DFT results

According to PBEsol+DMFT, CrPt6Ga in P4/mmm has a largest long-lived d-shell local moment in the paramagnetic state of 3.502 Bohr magnetons and a largest instantaneous d-electron local moment of 3.755 Bohr magnetons.

According to DFT-HSE06, AgZnGaS3 in No. 8 has a cell volume per atom of 21.2 Å^3/atom.

At the rVV10 level, an ultrathin sheet of ordered HfSe1.5Te0.5 in No. 6 (1 layer) shows an electron affinity (EA) of 4.99 eV.

According to DFT-r2SCAN, Ta3NbMo2 in P4/mmm has a calculated E_gap of 0.00 eV.

At the vdW-DF2 level, a neutral Ga vacancy defect in Ga2SSe2 in No. 44 (45-atom cell) shows a calculated widest DOS gap near the Fermi level E_F of 0.863 eV and a calculated HOMO-LUMO gap of 0.112 eV.

According to r2SCAN+rVV10, Y incorporated on the Hf sublattice in HfMn in No. 227 (1 in 12) (remark: doubtful: it includes the strain energy of another functional's geometry) has an energy of substitution of -0.50 eV.

At the r2SCAN+rVV10 level, the (100) surface of Cd2Zn3S4Se in Imm2 (3.9 Å film) shows an ionization potential (IP) of 6.14 eV.

According to PET-OMat-S (machine-learned potential), a neutral Ca vacancy in Ca3AuAl3Ge2 in P31m (27-atom cell, from the pure elements) has an E_form of 2.61 eV.